First-principles data

| Compound | Space group | Case | Method | Remark | Result |
|---|---|---|---|---|---|
| tetragonal Sr5SSe4 | I4/mmm, #139 | - | GW (G0W0@r2SCAN) | - | calculated largest eigenvalue gap in the neighborhood of the Fermi level 3.609 eV; calculated energy of the lowest unoccupied state relative to the highest occupied state 3.609 eV |
| (001) monoclinic IrNb surface | P2_1/m, #11 | slab thickness = 4.9 Å | GGA-PBEsol | - | work function Φ 4.36 eV |
| Ga2Al2PAs3 | Cm | neutral Ga vacancy (site 3 of 3), 32-atom cell, from the pure elements | HSE06 | doubtful: it includes the strain energy of another functional's geometry | energy of formation 4.58 eV |
| orthorhombic AlAg2BaSe4 | I222, #23 | - | PET-MAD-S 1.6 (machine-learned potential) | doubtful | cell volume per atom 26.1 Å³ per atom |
| (110) cubic AlLiRb2H6 surface | Fm-3m, #225 | slab thickness = 5.6 Å | HSE06 | - | calculated direct band gap 3.292 eV |
| monoclinic AlAg4 | C2/m, #12 | Au atom occupying an Ag lattice site (Au(Ag)), sublattice concentration 1/24 | GGA-PBEsol | - | ΔE_sub -0.32 eV |
| Pb3Sn2S3Se2 | Cm | As substituting for Se (next to 6 Pb), 1 in 6 | GGA-PBEsol | - | calculated energy of the lowest unoccupied state relative to the highest occupied state 0.000 eV |
| tetragonal VTi2CN2 | I4mm, #107 | P atom occupying a C lattice site (P(C)), sublattice concentration 1/5 | MGGAC | - | near-Fermi-level density of states (DOS, window half-width ≈ 0.4 eV) 0.496 states/eV per atom |
| (001) monoclinic Li4SeO5 surface | C2/c, #15 | slab thickness = 11.6 Å | LDA | - | ionization energy 5.64 eV |
| Pd5Al3 | P63/mcm | - | MS2 | doubtful: the average over energy may be far from the value at the Fermi level itself, and can even change the other way | near-Fermi-level density of states (DOS, window half-width ≈ 0.4 eV) 0.331 states/eV per atom |
| monoclinic Ti2Cu4Ag4SeS7 | C2, #5 | pair in the close arrangement | r²SCAN | - | E(pair) − E(isolated defects) -0.002 eV |
| orthorhombic La8SiSb5Bi2 | Ibam, #72 | pair in the close arrangement | HSE06 | doubtful: it includes the strain energy of another functional's geometry | E(pair) − E(isolated defects) 0.009 eV |
| (110) tetragonal Pt5Fe surface | P4/mmm, #123 | slab thickness = 3.9 Å | GGA-PBEsol | - | work function Φ 5.61 eV |
| tetragonal CuBa2Si2O7 | P-42_1m, #113 | - | r2SCAN+D4 | - | maximum site-projected spin moment 0.700 μB |
| cubic Ir7Sc4Ge6 | Im-3m, #229 | - | SCAN | - | near-Fermi-level density of states (DOS, window half-width ≈ 0.4 eV) 0.368 states/eV per atom |
| trigonal GaIn2Se2S | P3m1, #156 | neutral missing Se atom (V(Se)) (site 3 of 4), 36-atom supercell, referenced to the pure elements | r2SCAN+D3(BJ) | doubtful: it includes the strain energy of another functional's geometry | energy of formation 3.56 eV |